DFT results

ZnS, layered hexagonal, buckling suppressed by constraint, Cd dopant on 33.3% of cation sites, no applied stress, one SQS realization with cell contents Zn32Cd16S48; LDA (remark: not checked against measurements); total energy difference with respect to the wurtzite phase: 303.1 meV per formula unit
WC in P-6m2, hexagonal, vacancy-mediated Ga diffusion, substituting for W, as a complex with a vacant W site; r2SCAN; Bader atomic charge of gallium in the transition-state configuration: 1.16 e; μ(Ga) at the transition state: 0 μB; saddle-point relaxation volume: 1.4 Å³; shortest Ga-C interatomic distance at the saddle point: 2.22 angstrom; shortest Ga-W interatomic distance at the saddle point: 2.77 angstrom
amorphous InGaZnO4 quenched at 270 K/ps, Zn atom (bonded to 4 O; 2.53 Å from the defect) at an O vacancy (charge +2; the missing O was bonded to 1 In, 1 Ga and 1 Zn; nearest metals Zn at 1.9 Å, In at 2.2 Å, Zn at 2.5 Å, Ga at 3.1 Å and Zn at 3.4 Å); r2SCAN (remark: not checked against measurements; a learned potential made the glass; includes a lasting rearrangement of the glass; without the cell's charged background, about 0.2 eV higher per unit of positive charge; with the core hole its sign may differ); initial-state Zn 1s core-level shift (CLS) from the mean Zn binding energy in the defect-free film: 0.37 eV; initial-state ΔBE(Zn 1s) vs. the same atom without the defect: 0.48 eV
α-cristobalite SiO2(101) with 4.9 NH2 per nm², etch step (*O)3Si(NH2) + HF(g) → (*O)2SiF(NH2) + *OH (HF breaking the Si-O back bond), 1.63 nm² cell; r2SCAN+rVV10 (remark: the saddle covers only a later part of the step; the surface is metastable, as it has a lower form; charges from the smooth valence density); summed Bader partial charge of the atoms supplied by the gas (transition state): -0.20 e